DFT results

NiPd₃Zn₄ [I4/mmm, No. 139] was studied in r²SCAN, where its absorption of a small sphere in water (400 to 700 nm) equals 25 μm²/μm³ and its absorption of a small sphere in water (700 to 1350 nm) equals 5.5 μm²/μm³. Mg₈Ni₂Pd [C2/m, No. 12] was studied in r²SCAN, where its absorption of a small sphere in water (400 to 700 nm) equals 15 μm²/μm³ and its absorption of a small sphere in water (700 to 1350 nm) equals 5.1 μm²/μm³. Within r²SCAN, ZnSc₄N₂S [P6̄m2, No. 187] is found to have an absorption of a small sphere in water (400 to 700 nm) of 20 μm²/μm³ and an absorption of a small sphere in water (700 to 1350 nm) of 12 μm²/μm³. La₆N₅F [C2/m, No. 12] was studied in r²SCAN, where its absorption of a small sphere in water (400 to 700 nm) equals 6.9 μm²/μm³ and its absorption of a small sphere in water (700 to 1350 nm) equals 30 μm²/μm³. Within r²SCAN, ErPdGa [Pnma, No. 62] is found to have an absorption of a small sphere in water (400 to 700 nm) of 24 μm²/μm³ and an absorption of a small sphere in water (700 to 1350 nm) of 5.4 μm²/μm³. Within r²SCAN, TiCoNiRh [Pmmm, No. 47] is found to have an absorption of a small sphere in water (400 to 700 nm) of 7.0 μm²/μm³ and an absorption of a small sphere in water (700 to 1350 nm) of 2.4 μm²/μm³. SrCuSi₂ [Pnma, No. 62] was studied in r²SCAN, where its absorption of a small sphere in water (400 to 700 nm) equals 13 μm²/μm³ and its absorption of a small sphere in water (700 to 1350 nm) equals 7.3 μm²/μm³. Within r²SCAN, Zr₂TiC₃ [P3̄m1, No. 164] is found to have an absorption of a small sphere in water (400 to 700 nm) of 14 μm²/μm³ and an absorption of a small sphere in water (700 to 1350 nm) of 6.2 μm²/μm³. SrAg₂ZnSn [Imm2, No. 44] was studied in r²SCAN, where its absorption of a small sphere in water (400 to 700 nm) equals 22 μm²/μm³ and its absorption of a small sphere in water (700 to 1350 nm) equals 4.9 μm²/μm³. Cs2NaAu2 [C2/c] was studied in r²SCAN, where its absorption of a small sphere in water (400 to 700 nm) equals 22 μm²/μm³ and its absorption of a small sphere in water (700 to 1350 nm) equals 14 μm²/μm³. Within r²SCAN, HfTi₃Si₄ [Pm, No. 6] is found to have an absorption of a small sphere in water (400 to 700 nm) of 15 μm²/μm³ and an absorption of a small sphere in water (700 to 1350 nm) of 5.2 μm²/μm³. Within r²SCAN, La₂Au₃ZnGe₄ [P4̄m2, No. 115] is found to have an absorption of a small sphere in water (400 to 700 nm) of 14 μm²/μm³ and an absorption of a small sphere in water (700 to 1350 nm) of 6.0 μm²/μm³. Within r²SCAN, RbLi4Ag3F12 [Im-3] is found to have an absorption of a small sphere in water (400 to 700 nm) of 2.2 μm²/μm³ and an absorption of a small sphere in water (700 to 1350 nm) of 0.15 μm²/μm³. Within r²SCAN, Y₄Cu₂ZnAl [R3̄m, No. 166] is found to have an absorption of a small sphere in water (400 to 700 nm) of 18 μm²/μm³ and an absorption of a small sphere in water (700 to 1350 nm) of 8.5 μm²/μm³. Within r²SCAN, CoIr₃ [Pmm2, No. 25] is found to have an absorption of a small sphere in water (400 to 700 nm) of 8.0 μm²/μm³ and an absorption of a small sphere in water (700 to 1350 nm) of 2.8 μm²/μm³. Within r²SCAN, Rh₃Zn₃Sb [R3̄m, No. 166] is found to have an absorption of a small sphere in water (400 to 700 nm) of 23 μm²/μm³ and an absorption of a small sphere in water (700 to 1350 nm) of 4.3 μm²/μm³. Within r²SCAN, MgAg9In2 [P4/mmm] is found to have an absorption of a small sphere in water (400 to 700 nm) of 22 μm²/μm³ and an absorption of a small sphere in water (700 to 1350 nm) of 1.5 μm²/μm³. Within r²SCAN, SrAu₄As₂ [P4₂/mnm, No. 136] is found to have an absorption of a small sphere in water (400 to 700 nm) of 15 μm²/μm³ and an absorption of a small sphere in water (700 to 1350 nm) of 5.5 μm²/μm³. Within r²SCAN, CaPdGa5 [P4/mmm] is found to have an absorption of a small sphere in water (400 to 700 nm) of 13 μm²/μm³ and an absorption of a small sphere in water (700 to 1350 nm) of 3.2 μm²/μm³. Ta3NbAu [P-1] was studied in r²SCAN, where its absorption of a small sphere in water (400 to 700 nm) equals 14 μm²/μm³ and its absorption of a small sphere in water (700 to 1350 nm) equals 3.4 μm²/μm³. Within r²SCAN, Ba₃Pt₂Sn₄ [C2/m, No. 12] is found to have an absorption of a small sphere in water (400 to 700 nm) of 19 μm²/μm³ and an absorption of a small sphere in water (700 to 1350 nm) of 6.4 μm²/μm³. Zr₃Ti [Pmmn, No. 59] was studied in r²SCAN, where its absorption of a small sphere in water (400 to 700 nm) equals 12 μm²/μm³ and its absorption of a small sphere in water (700 to 1350 nm) equals 3.7 μm²/μm³. Within r²SCAN, Er₂NiAs₂ [P6₃/mmc, No. 194] is found to have an absorption of a small sphere in water (400 to 700 nm) of 13 μm²/μm³ and an absorption of a small sphere in water (700 to 1350 nm) of 5.2 μm²/μm³. Within r²SCAN, Fe₂Rh₄ZnAl [P4/mmm, No. 123] is found to have an absorption of a small sphere in water (400 to 700 nm) of 9.6 μm²/μm³ and an absorption of a small sphere in water (700 to 1350 nm) of 2.9 μm²/μm³.